compound; symmetry; system; method; ΔE relative to the P321 configuration [meV/atom]
ordered Ge0.5Si0.5O2; P63; P3 order with 100% unlike pairs; SevenNet-0 (machine-learned potential); 8.614